Cs2HgSnTe4 [I-42m, no. 121] by r2SCAN+rVV10 → K0 19 GPa
FeLa2LiO6 [Pmna, no. 53] by r2SCAN+U → K0 130 GPa
2-manganese tetraphosphide by DFT (r2SCAN) → K0 145 GPa
Ba2HfTiO6 [Fm-3m] by r2SCAN+U → K0 176 GPa
FeGa3O6 [P-1, no. 2] by r2SCAN+U → K0 175 GPa
Ga4PaPdSn [Pmm2, no. 25] by DFT (r2SCAN) → K0 103 GPa
CuInSiS4 [I-4] by DFT (r2SCAN) → K0 47 GPa
BaBiO6SrTa [Pc, no. 7] by DFT (r2SCAN) → K0 115 GPa
Nb5Se4 [I4/m, no. 87] by r2SCAN+rVV10 → K0 128 GPa
Ba2IrNiO6 [I4/mmm, no. 139] by r2SCAN+U → K0 138 GPa
Hg2N2Zr3 [R-3m, no. 166] by DFT (r2SCAN) → K0 139 GPa
BiO6Y3 [R-3, no. 148] by DFT (r2SCAN) → K0 141 GPa
Ca7FeHf6N14 [P-1, no. 2] by DFT (r2SCAN) → K0 175 GPa
CaSnSr [Pnma, no. 62] by DFT (r2SCAN) → K0 32 GPa
AsIn8P7 [Pm, no. 6] by r2SCAN+rVV10 → K0 69 GPa
Mn2FeGaAl2 [Amm2] by DFT (r2SCAN) → K0 112 GPa
O6Sn5 [P-1, no. 2] by DFT (r2SCAN) → K0 29 GPa
B2InNb6O11 [P-3m1, no. 164] by DFT (r2SCAN) → K0 68 GPa
C8Lu6Ta3 [P-31m, no. 162] by DFT (r2SCAN) → K0 177 GPa
Mo3O12Rh2 [Pbcn, no. 60] by DFT (r2SCAN) → K0 42 GPa
CuGa3Nd2 [P6/mmm, no. 191] by DFT (r2SCAN) → K0 74 GPa
VO(PO4) (vanadyl phosphate) [P4/n, no. 85] by DFT (r2SCAN) → K0 45 GPa
NiRuSi2 [P2_1, no. 4] by DFT (r2SCAN) → K0 230 GPa
AsClSe [P2_1/c, no. 14] by r2SCAN+rVV10 → K0 11 GPa
BiCrO3 (bismuth chromite) [R3c, no. 161] by DFT (r2SCAN) → K0 139 GPa
Os3SiTi2 [Cmmm, no. 65] by DFT-PBEsol → K0 284 GPa
In24GeBi22Te [P4mm] by r2SCAN+rVV10 → K0 36 GPa
Cu2Nb2O2Rb3Te6Tl [P-1, no. 2] by DFT (r2SCAN) → K0 14 GPa
CsKIn2F6 [Pmn21] by r2SCAN+rVV10 → K0 35 GPa
Ba2K2Te3 [I2_13, no. 199] by r2SCAN+rVV10 → K0 25 GPa
C3WZr2 [C2/m, no. 12] by DFT (r2SCAN) → K0 277 GPa
Al2Cu2HgTe8Zn3 [C2, no. 5] by DFT (r2SCAN) → K0 51 GPa